Simulation summary

monoclinic potassium manganese oxide (KMnO2) in C2/m by r²SCAN+U+rVV10 → density 4.09 g/cm³, energy above competing phases 5 meV/atom
orthorhombic cesium strontium iodide (CsSrI3) in Imma, no spin by r²SCAN+U → density 3.89 g/cm³; vs measured: CsSrI3 (Cmcm): density = 4.25 g/cm³ (single crystal, Eu-doped)
trigonal CaAs2O6 in P-31m by PBEsol → energy of formation -1.9 eV/atom
monoclinic CsPSO6 in P21 by r²SCAN+rVV10 → shear modulus 11 GPa, Young's modulus 29 GPa
tetragonal potassium barium tantalum oxide (K2BaTa2O7) in I4/mmm by r²SCAN → density 6.48 g/cm³, energy above competing phases -33 meV/atom, cohesive energy 6.29 eV/atom
trigonal rubidium chromium oxide (Rb2CrO4) in P-3m1 by r²SCAN+U → theoretical band gap 3.4 eV
monoclinic cadmium rhodium tin selenide (CdRh2SnSe4) in P2/m, no spin by r²SCAN → volume 20 Å³/atom
NiMnTe2 in P-3m1 by r²SCAN → largest atomic moment 4.22 μB, magnetisation 0.40 T, size of the spin polarisation at Fermi level 91 %, lead of parallel spins over the best other order 65 meV per magnetic atom
GaZrF5 in P4mm by HSE06 → theoretical band gap 5.2 eV
NaSi2O4(OH) in Cc by r²SCAN → theoretical band gap 5.0 eV
trigonal SrMg2Bi2 intermetallic in P-3m1 by r²SCAN → theoretical band gap 1.1 eV
KAlS2 in I-42d by r²SCANh → theoretical least direct gap 5.02 eV, density 2.16 g/cm³, energy above competing phases 55 meV/atom